TlCuF3 (No. 140) was studied in SevenNet-l3i5 (machine-learned potential), where its bulk modulus B_0 equals 36 GPa.
Within MACE-MPA-0 (machine-learned potential), Ru3RhAl4(110) (No. 123) (4.2 Å thick) is found to have a γ_surf of 2.24 J/m².